At the PBEsol level, the band of the Mo-Cl stretch of Cl bonded to Mo (one mode per cell) at the reacting site after the step O-H* + O-MoCl4* → (O)2MoCl3* + HCl (earlier: MoCl5 binds at O-H and loses Cl as HCl) on amorphous SiO2 surface carrying 4.1 × 10¹⁴ OH/cm² (lateral cell size 1.5 nm²) (remark: not checked against measurements; one small patch, and a learned potential made the glass; another conformer than in r2SCAN+rVV10; the product may have lower forms; less sure, as it couples to atoms that were held) shows an infrared intensity (per cell, field normal to the surface) of 27 km/mol.